First-principles data

Ca₅Ga₂N₄(010) surface in #64 (terminated by a half layer of Ca over N and Ga) was studied in r2SCAN, where its surface energy equals 1.25 J/m2.
Within r2SCAN, Cu₃Ni(101̄4) surface in #166 (terminated by Cu3Ni over Cu3Ni) is found to have a surface energy of 1.73 J/m2.
orthorhombic Se₂Si(010) surface (terminated by Se over Si) was studied in r2SCAN+rVV10, where its surface energy equals 0.13 J/m2.
Within r2SCAN, B₁₄CaMg(011) surface in #74 (terminated by CaB₂ over 2 B) is found to have a surface energy of 2.74 J/m2.
orthorhombic F₃Y(101) surface in #62 (terminated by F over F) was studied in r2SCAN, where its surface energy equals 0.65 J/m2.
Ge₆La₄Mg₇(100) surface in #12 (terminated by a half layer of Mg over Mg and Mg) was studied in r2SCAN, where its surface energy equals 0.87 J/m2.
BeSe(001) surface in #136 (terminated by BeSe over BeSe) was studied in r2SCAN, where its surface energy equals 0.49 J/m2.
Er₅Mg₂₄(100) surface in #217 (terminated by 2 Mg over 2 Er) was studied in r2SCAN, where its surface energy equals 0.99 J/m2.